First-principles data

CrB (010) on a ScAl3 (100) substrate | r2SCAN+rVV10 | interfacial work of separation: 5.40 J/m^2 | smallest cross-interface atomic separation: 2.30 Å | junction contact potential: -0.12 eV